DFT results

tetragonal Pb<sub>2</sub>CdSnS<sub>4</sub> in P4mm, (001) plane strained biaxially by +1.5% / BEEF-vdW / strain energy per atom: 3.798 meV atom⁻¹ / direction-averaged in-plane stress σ<sub>ip</sub> (positive for tension): 1.604 GPa
hexagonal Ba<sub>4</sub>Ir<sub>2</sub>AuZn in P-6m2 / r²SCAN+rVV10 / atomic volume: 37.0 Å³/atom
tetragonal ZrPt<sub>6</sub>Cu in P4/mmm / PBEsol / density of states within about 0.2 eV of the Fermi energy: 0.852 states/eV per atom
tetragonal AgCo<sub>2</sub>SbTe<sub>4</sub> in I-42m / PBEsol / stiffness matrix element C33: 75.42 GPa / stiffness matrix element C44: 1.93 GPa / Voigt-Reuss-Hill Poisson ratio ν<sub>VRH</sub>: 0.459
BeSe in P-3m1, on the lattice of BeS / M06-SX / calculated lowest direct band-gap energy E<sub>dir</sub>: 5.125 eV / harmonic average of the effective mass of holes over crystal directions: 0.414 m0 [expt.: unstrained BeSe (zincblende, F-43m): smallest direct gap 5.5 eV (direct gap at zone centre)]
monoclinic Sn<sub>3</sub>HfSSe<sub>7</sub> in Cm, +1% [010] uniaxial strain, lateral dimensions fixed / HISS / calculated band gap: 0.79 eV
tetragonal Pd<sub>8</sub>Li in I4/mmm / GFN1-xTB (tight binding) / Hill shear modulus: 25.44 GPa / Hill Young's modulus E<sub>H</sub>: 71.53 GPa / stiffness matrix element C11: 166.9 GPa / stiffness matrix element C12: 96.10 GPa / stiffness matrix element C13: 116.6 GPa / stiffness matrix element C33: 143.8 GPa
hexagonal GdTiO<sub>3</sub> in P6<sub>3</sub>/mmc / PBEsol / calculated band gap: 0.00 eV
trigonal CsTlTaCl<sub>6</sub> in P3m1 / r2SCAN / density of states within about 0.2 eV of the Fermi energy: 1.108 states/eV per atom
Ti3Mn2Pd in P4/mmm / BEEF-vdW / calculated band gap: 0.00 eV
UNa2F8 in I4/mmm / r²SCAN+D3(BJ)+SOC / atomic volume: 14.0 Å³/atom
CrGeF4 in C2/c, at 3 GPa / HISS / net spin moment: 0.67 μB per atom
W3TaB4 in Amm2 / r2SCAN / d<sub>max</sub> from W to its first coordination shell: 2.516 angstrom
tetragonal Y<sub>2</sub>Cu<sub>2</sub>In in P4/mbm, +2.4% [110] uniaxial strain, lateral dimensions fixed / HSE06 / calculated band gap: 0.00 eV
monoclinic Ca<sub>2</sub>FeBiO<sub>6</sub> in C2/m / r2SCAN (remark: not the ground state) / ΔE<sub>f</sub>: -2.11 eV/atom
tetragonal GdSH in P4/nmm, at p = 4 GPa / PBEsol / lattice parameter a: 3.734 angstrom / c lattice constant: 6.275 angstrom / theoretical density: 7.224 g/cc / average distance from each atom to its closest neighbor: 2.449 angstrom / shortest S–X distance (X in the first shell): 2.756 angstrom / d<sub>max</sub> from S to its first coordination shell: 2.829 angstrom